crystal & symmetry & experiment & method & remark & K_0 [GPa] \\
\hline
Y2Cu2O5 & P42/m & - & PET-OMat-S (machine-learned potential) & - & 142 \\
orthorhombic Zr4Ba4O11 & Amm2 & - & MACE-MPA-0 (machine-learned potential) & doubtful & 128 \\
Nb & Pm-3n & Nb (bcc, Im-3m): bulk modulus 170.3 GPa (polycrystal, 298 K) & MACE-MPA-0 (machine-learned potential) & - & 163 \\
monoclinic ordered AlSe0.5S0.5 & P2/m & - & PBEsol & - & 30 \\